Simulation summary

the gas-phase reaction MgCp2(NH2Me) → MgCp2 + MeNH2; PBE0-D3(BJ); Mg-L bond length in the reactant (L = leaving ligand, bound through N): 2.125 Å; total Wiberg-Mayer bond order to the leaving ligand: 0.20; relaxed bond stiffness (inverse compliance) of the bond being cleaved: 97 N/m; net Bader charge on the leaving group in the reactant: -0.02 e; bond snapping energy (electronic, unrelaxed fragments): 147 kJ/mol
the gas-phase reaction Mg(acac)2(NH2Me) → Mg(acac)2 + MeNH2, acac: acetylacetonato; PBE0-D3(BJ); Mg-L bond length in the reactant (L = leaving ligand, bound through N): 2.185 Å; total Wiberg-Mayer bond order to the leaving ligand: 0.14; relaxed bond stiffness (inverse compliance) of the bond being cleaved: 72 N/m; net Bader charge on the leaving group in the reactant: 0.03 e; bond snapping energy (electronic, unrelaxed fragments): 107 kJ/mol
gas-phase reaction MgCp(hmds) → MgCp + hmds, hmds: bis(trimethylsilyl)amido; PBE0-D3(BJ); Mg-L bond length in the reactant (L = leaving ligand, bound through N): 1.924 Å; total Wiberg-Mayer bond order to the leaving ligand: 0.35; relaxed bond stiffness (inverse compliance) of the bond being cleaved: 227 N/m; net Bader charge on the leaving group in the reactant: -0.86 e; bond snapping energy (electronic, unrelaxed fragments): 402 kJ/mol
gas-phase reaction MgCp2(py) → MgCp2 + pyridine, py: pyridine; PBE0-D3(BJ); Mg-L bond length in the reactant (L = leaving ligand, bound through N): 2.209 Å; total Wiberg-Mayer bond order to the leaving ligand: 0.16; relaxed bond stiffness (inverse compliance) of the bond being cleaved: 56 N/m; net Bader charge on the leaving group in the reactant: -0.01 e; bond snapping energy (electronic, unrelaxed fragments): 89 kJ/mol